Computed values

K₃InP₂ [Ibam] by r2SCAN+rVV10 → calculated density 2.65 g/cc, ΔE vs. competing phases -20 meV atom⁻¹, atomisation energy per atom 2.62 eV per atom; vs lab value: density = 2.58 g/cm³ (orthorhombic, X-ray density)
YSbS₃ [Pnma] by TASK → calculated Eg,dir^TASK − Eg,fund^TASK 0.12 eV
La2ZnO2 [I4/mmm] by isotropic Eliashberg theory in r2SCAN → r2SCAN superconducting transition temperature from isotropic Eliashberg theory including any spin-orbit correction 3.8 K
corundum-type Mg₄Ta₂O₉ [P3̄c1] by HSE → ΔHf -2.93 eV per atom
BaAcScZrO₆ [P1] by r²SCAN → calculated density 6.90 g/cc, atomisation energy per atom 6.92 eV per atom
Mn₂AlPN₄ [I4̄] by r²SCAN → volume per atom 10.7 Å3/atom
GdAlNb₂O₆ [Ima2], (011) slab by r²SCAN (remark: may be polar) → specific surface energy 1.78 J/m2
ordered HgGeAs₀.₅P₁.₅ [C2], (201) slab by r²SCAN → VBM depth below vacuum 5.10 eV
CsIn5Te8 [P2], temperature: 600, bands: hse06, carriers: holes, doping: 19 by r2SCAN's bands fitted to HSE06's (with spin-orbit coupling) → HSE06+SOC band gap of the bands used 1.20 eV
KAg₂SbS₄ [I4̄2m] by r²SCAN → ε∞ (r2SCAN) 5.89
La₂BiO₂ [I4/mmm] by r²SCAN → spectral width of the transparent region above the lowest plasmon frequency 0.62 eV, width of the energy window where the principal components of Re ε differ in sign 1.65 eV, C* (CIE L*C*h) 28, CIE 1976 lightness (L*) 45, CIELAB a* 25, yellowness (b*) -12
GaAl2C [R-3m] by r²SCAN → calculated density 4.27 g/cc, atomisation energy per atom 4.46 eV per atom, electronic density of states at the Fermi level N(EF) 0.221 per eV per atom